Simulation summary

Na2S5 (Pnma) by DFT-r2SCAN => conduction-band effective mass along b 1.4 m_0, electron effective mass along the c axis 1.6 m_0, effective mass of electrons along the crystallographic a axis 3.7 m_0
InZnPS (R3m) by DFT-r2SCAN => effective mass of electrons in the (001) plane 0.17 m_0, electron effective mass along the c axis 0.16 m_0